Computed values

DFT (LDA) predicts that the (11-20) face of NbTaC₂ [#166] (7.8 Å thick film) has a mean density of states in a window of roughly ±0.2 eV centred on E_F of 0.497 states/eV per atom.

PBE+D3(BJ) gives an isolated sheet of TaS₂ [#166] (number of layers: 1) a mean density of states in a window of roughly ±0.2 eV centred on E_F of 0.494 states/eV per atom.

DFT (r2SCAN) gives ZrN [#194] a mean density of states in a window of roughly ±0.2 eV centred on E_F of 0.284 states/eV per atom.

DFT (PBE) predicts that MnFePtGa [F-43m] has a mean density of states in a window of roughly ±0.2 eV centred on E_F of 0.709 states/eV per atom, an average Fermi velocity of 1.846 10⁵ m/s, a spin polarization P close to the Fermi level of 59.63 %, a VRH shear modulus G of 53.03 GPa, a Young's modulus (Voigt–Reuss–Hill average) of 145.4 GPa and a C11 of 209.4 GPa.

DFT (PBE) predicts that PdPtSi₂ [#26] has a mean density of states in a window of roughly ±0.2 eV centred on E_F of 0.254 states/eV per atom.

WC predicts that the (100) face of orthorhombic PdSi (11.1 Å thick film) has a mean density of states in a window of roughly ±0.2 eV centred on E_F of 0.359 states/eV per atom.

DFT (PBE) gives the (110) face of Hf₃CN₂ [#139] (9.2 Å thick film) a mean density of states in a window of roughly ±0.2 eV centred on E_F of 0.200 states/eV per atom.

r²SCAN+rVV10 predicts that the (100) surface of NiSi [Pmmn] (8.8 Å film) has a mean density of states in a window of roughly ±0.2 eV centred on E_F of 0.360 states/eV per atom.

DFT (PBE) gives the (010) face of AgCa [#63] (5.7 Å thick film) (remark: doubtful) a mean density of states in a window of roughly ±0.2 eV centred on E_F of 0.729 states/eV per atom.

DFT (PBE) gives the (11-20) surface of RuCuAl4 [R-3m] (4.1 Å film) a mean density of states in a window of roughly ±0.2 eV centred on E_F of 0.731 states/eV per atom.

DFT (PBE) predicts that a thin film exposing the (110) face of AlTi (~10 Å thick ({100} of the parent cubic lattice), outermost Al replaced by Ge) has a mean density of states in a window of roughly ±0.2 eV centred on E_F of 0.805 states/eV per atom.

WC predicts that an isolated sheet of PdTa₂S₆ [#12] (number of layers: 1) has a mean density of states in a window of roughly ±0.2 eV centred on E_F of 0.159 states/eV per atom.

DFT (PBE) predicts that the (110) face of InYN₂ [#123] (4.8 Å thick film) (remark: doubtful) has a mean density of states in a window of roughly ±0.2 eV centred on E_F of 0.096 states/eV per atom.

DFT (PBE) gives NbSe₂ [#194] a mean density of states in a window of roughly ±0.2 eV centred on E_F of 0.849 states/eV per atom.

DFT (PBE) gives the (001) surface of C54 TiSi2 [Fddd] (12.8 Å film) a mean density of states in a window of roughly ±0.2 eV centred on E_F of 0.584 states/eV per atom.

DFT (PBEsol) predicts that the (001) face of FeB [#62] (5.9 Å thick film) has a mean density of states in a window of roughly ±0.2 eV centred on E_F of 0.606 states/eV per atom, a spin polarization P close to the Fermi level of -51.17 % and a largest atomic spin magnetic moment of 1.905 Bohr magnetons.

DFT (PBEsol) predicts that the (110) face of Ga₂PtFe [#123] (10.5 Å thick film) (remark: doubtful) has a mean density of states in a window of roughly ±0.2 eV centred on E_F of 0.705 states/eV per atom.

RPBE predicts that the (11-20) face of Si₂CGe [#156] (5.2 Å thick film) (remark: doubtful) has a mean density of states in a window of roughly ±0.2 eV centred on E_F of 0.082 states/eV per atom.

DFT (LDA) gives the (100) surface of Ti3CN2 [C2/m] (13.5 Å film) a mean density of states in a window of roughly ±0.2 eV centred on E_F of 0.356 states/eV per atom.

DFT (PBEsol) predicts that the (001) face of B19 IrW [#51] (4.9 Å thick film) has a mean density of states in a window of roughly ±0.2 eV centred on E_F of 0.959 states/eV per atom.

vdW-DF-cx predicts that a sheet of MoReS4 [Cm] (2 layers) has a mean density of states in a window of roughly ±0.2 eV centred on E_F of 0.462 states/eV per atom.

DFT (PBE) gives the (010) face of NiPdGeSi [#11] (6.9 Å thick film) a mean density of states in a window of roughly ±0.2 eV centred on E_F of 0.477 states/eV per atom.

DFT (PBE) gives the (010) face of Ni₂GeSi [#11] (6.8 Å thick film) a mean density of states in a window of roughly ±0.2 eV centred on E_F of 0.431 states/eV per atom.

DFT (LDA) gives the (001) surface of K [Im-3m] (13.0 Å film) (remark: doubtful: the k-mesh, or the interpolation on it, may be too coarse) a mean density of states in a window of roughly ±0.2 eV centred on E_F of 0.800 states/eV per atom.

WC gives L12 Co₃Ta a mean density of states in a window of roughly ±0.2 eV centred on E_F of 0.969 states/eV per atom and an average Fermi velocity of 2.617 10⁵ m/s.

r²SCAN+D3(BJ)-ATM predicts that the (100) face of MoTi₃Si₂C₆ [#5] (9.7 Å thick film) has a mean density of states in a window of roughly ±0.2 eV centred on E_F of 0.226 states/eV per atom.

DFT (PBE) gives fluorite-type CuAl₂ a mean density of states in a window of roughly ±0.2 eV centred on E_F of 0.282 states/eV per atom and an average Fermi velocity of 11.40 10⁵ m/s.

DFT (PBEsol) gives the (010) surface of VW2Si6 [C2/m] (4.5 Å film) a mean density of states in a window of roughly ±0.2 eV centred on E_F of 0.671 states/eV per atom.

PW91 gives β-Sn [#141] a mean density of states in a window of roughly ±0.2 eV centred on E_F of 0.468 states/eV per atom and an average Fermi velocity of 12.86 10⁵ m/s.

BLYP gives the (110) face of NiMoSi [#216] (3.9 Å thick film) (remark: doubtful) a mean density of states in a window of roughly ±0.2 eV centred on E_F of 0.634 states/eV per atom.

DFT (LDA) predicts that a thin film exposing the (010) face of CuCoSi₂ (slab thickness of about 12 Å, indexed in the ordered cell, Cu atoms nearest the surface replaced with Pd) has a mean density of states in a window of roughly ±0.2 eV centred on E_F of 0.422 states/eV per atom.

DFT (LDA) predicts that the (100) surface of orthorhombic NiGe [Pnma] (7.9 Å film) has a mean density of states in a window of roughly ±0.2 eV centred on E_F of 0.557 states/eV per atom.